1. Fe₂CoPt₅Ni₂ (P4mm): EAM (force field) C44 89.64 GPa
2. ordered In₀.₅Al₀.₅Sb (P3m1), +2% uniaxial strain along [11-20]: DFT (PBEsol) electron band mass 0.04 m_0